GaScO<sub>2</sub> (space group P-1, triclinic)
functional: r2SCAN
ρ<sub>calc</sub>: 4.73 g/cm^3
formation energy with respect to competing phases: 95 meV atom⁻¹
cohesive energy: 5.90 eV atom⁻¹
density of states at the Fermi level: 0.05 per eV per atom

CuAg<sub>2</sub>SO<sub>3</sub>F<sub>4</sub> (space group P1, triclinic)
functional: r2SCAN
ρ<sub>calc</sub>: 4.76 g/cm^3
formation energy with respect to competing phases: 58 meV atom⁻¹
cohesive energy: 3.58 eV atom⁻¹